DFT results

Na2U3F12 [P3] / DFT (r2SCAN) / density ρ: 6.77 g/cm³ / energy above the convex hull of competing phases: -5 meV atom⁻¹ / E_coh per atom: 5.52 eV atom⁻¹ / D(EF): 0.70 per eV per atom
monoclinic FeSiN2 [Cc] / DFT (r2SCAN) / density ρ: 4.54 g/cm³ / E_coh per atom: 5.46 eV atom⁻¹
cubic ZnO2 [Pa-3] / DFT (r2SCAN) / density ρ: 5.59 g/cm³ / energy above the convex hull of competing phases: 213 meV atom⁻¹ / E_coh per atom: 3.27 eV atom⁻¹; vs measured: density = 5.5 g/cm³
cubic ScLiSe2 [Fd-3m] / r2SCAN+rVV10 / density ρ: 4.30 g/cm³ / energy above the convex hull of competing phases: -69 meV atom⁻¹ / E_coh per atom: 4.65 eV atom⁻¹
perovskite CaCsH3 / DFT (PBE) / density ρ: 2.96 g/cm³ / energy above the convex hull of competing phases: 12 meV atom⁻¹ / E_coh per atom: 2.28 eV atom⁻¹
monoclinic K4RbCl5 [C2/m] / r2SCAN+rVV10 / density ρ: 2.23 g/cm³ / energy above the convex hull of competing phases: 4 meV atom⁻¹ / E_coh per atom: 3.39 eV atom⁻¹
NdTeCl [P4/nmm] / DFT (PBE) / density ρ: 6.15 g/cm³
trigonal In2Eu [P-3m1] / DFT (PBE) / density ρ: 7.44 g/cm³ / energy above the convex hull of competing phases: 43 meV atom⁻¹ / E_coh per atom: 2.65 eV atom⁻¹ / D(EF): 0.69 per eV per atom
trigonal WLa2O6 [P-3m1] / DFT (PBE) / density ρ: 8.13 g/cm³ / energy above the convex hull of competing phases: 150 meV atom⁻¹ / E_coh per atom: 6.84 eV atom⁻¹
Gd2Cu2InH2 [P4/mbm] / DFT (r2SCAN) / density ρ: 8.35 g/cm³ / E_coh per atom: 3.73 eV atom⁻¹ / D(EF): 0.305 per eV per atom
tetragonal ThPbO3 [P4/nmm] / DFT (r2SCAN) / density ρ: 9.37 g/cm³ / E_coh per atom: 6.45 eV atom⁻¹
monoclinic FeLi2O3 [C2/c] / r2SCAN+U / density ρ: 3.81 g/cm³
rhombohedral Rh2Cs3Cl9 [R3m] / DFT (PBE) / density ρ: 3.47 g/cm³ / energy above the convex hull of competing phases: -53 meV atom⁻¹ / E_coh per atom: 3.20 eV atom⁻¹
hexagonal CsYSe2O6 [P6_3mc] / DFT (PBE) / density ρ: 3.57 g/cm³ / energy above the convex hull of competing phases: 18 meV atom⁻¹ / E_coh per atom: 4.66 eV atom⁻¹
tetragonal Rh2CsSb2 [I4/mmm] / DFT (r2SCAN) / density ρ: 6.89 g/cm³ / energy above the convex hull of competing phases: -88 meV atom⁻¹ / E_coh per atom: 3.91 eV atom⁻¹ / D(EF): 0.30 per eV per atom
SrCuSeF [P4/nmm] / r2SCAN+rVV10 / density ρ: 5.80 g/cm³ / energy above the convex hull of competing phases: -23 meV atom⁻¹ / E_coh per atom: 4.70 eV atom⁻¹
InAsF6 [R-3] / r2SCAN+rVV10 / density ρ: 4.37 g/cm³ / energy above the convex hull of competing phases: 281 meV atom⁻¹ / E_coh per atom: 3.67 eV atom⁻¹
NaGe2VO6 [C2/c] / r2SCAN+U / density ρ: 4.52 g/cm³ / energy above the convex hull of competing phases: -36 meV atom⁻¹
L12 Ga3Sc [Pm-3m] / DFT (PBEsol) / density ρ: 6.37 g/cm³ / D(EF): 0.45 per eV per atom
tetragonal EuHBr [P4/nmm] / DFT (r2SCAN) / density ρ: 6.21 g/cm³ / energy above the convex hull of competing phases: -37 meV atom⁻¹ / E_coh per atom: 3.51 eV atom⁻¹
rhombohedral TaFe2CuO6 [R3] / DFT (r2SCAN) / density ρ: 7.00 g/cm³ / E_coh per atom: 5.74 eV atom⁻¹
rhombohedral MnCu3SeS3 [R3m] / r2SCAN+rVV10 / density ρ: 4.42 g/cm³ / energy above the convex hull of competing phases: 66 meV atom⁻¹ / E_coh per atom: 3.89 eV atom⁻¹
tetragonal Ir6FeMn3 [I4/mmm] / DFT (r2SCAN) / density ρ: 16.70 g/cm³ / energy above the convex hull of competing phases: 27 meV atom⁻¹ / E_coh per atom: 6.01 eV atom⁻¹ / D(EF): 0.68 per eV per atom
NaScP2Se6 [P-31c] / DFT (r2SCAN) / density ρ: 3.77 g/cm³ / energy above the convex hull of competing phases: -59 meV atom⁻¹ / E_coh per atom: 3.55 eV atom⁻¹
orthorhombic Pb4TlPd3Cs [Pmmm] / DFT (r2SCAN) / density ρ: 8.74 g/cm³ / energy above the convex hull of competing phases: 152 meV atom⁻¹ / E_coh per atom: 3.07 eV atom⁻¹ / D(EF): 0.59 per eV per atom
hexagonal Zn3Mg3Ca2Ge3 [P-62m] / DFT (r2SCAN) / density ρ: 4.19 g/cm³ / energy above the convex hull of competing phases: 19 meV atom⁻¹ / E_coh per atom: 2.76 eV atom⁻¹ / D(EF): 0.22 per eV per atom
monoclinic Bi2GdI4Br [P2_1/m] / r2SCAN+rVV10 / density ρ: 6.25 g/cm³ / energy above the convex hull of competing phases: 31 meV atom⁻¹ / E_coh per atom: 3.11 eV atom⁻¹
EuPdGe [P21/c] / DFT (r2SCAN) / density ρ: 8.35 g/cm³ / E_coh per atom: 4.22 eV atom⁻¹ / D(EF): 0.53 per eV per atom
monoclinic Li4Fe5P6O24 [Pc] / r2SCAN+U / density ρ: 3.24 g/cm³ / energy above the convex hull of competing phases: 11 meV atom⁻¹
hexagonal FeZr5Sb3 [P6_3/mcm] / DFT (r2SCAN) / density ρ: 7.76 g/cm³ / energy above the convex hull of competing phases: 19 meV atom⁻¹ / E_coh per atom: 5.22 eV atom⁻¹ / D(EF): 0.56 per eV per atom
hexagonal SnS [P-6m2] / DFT (PBE) / density ρ: 5.02 g/cm³ / energy above the convex hull of competing phases: 177 meV atom⁻¹ / E_coh per atom: 3.39 eV atom⁻¹ / D(EF): 0.20 per eV per atom; vs measured: SnS (Pnma): cohesive energy = 682 kJ/mol (heats of formation); SnS (orthorhombic, Pnma): density = 5.08 g/cm³
orthorhombic Pt3Mn2TiSb3 [Imm2] / r2SCAN+rVV10 / density ρ: 10.29 g/cm³ / energy above the convex hull of competing phases: -17 meV atom⁻¹ / E_coh per atom: 4.98 eV atom⁻¹ / D(EF): 0.20 per eV per atom